- IrO₂ on Ir(211): rev-vdW-DF2 shortest bond between an Ir atom of the adsorbate and an Ir atom of the surface 2.61 Å, minimum adsorbate–surface O–Ir distance 2.04 Å, longest intra-adsorbate Ir-O bond length 1.99 Å